Al₄In₄Cu₈PTe₁₅ (P1) by HSEsol => net moment 0.00 μB/atom
B2 ScRh (Pm-3m) by r²SCAN+rVV10 => net moment 0.00 μB/atom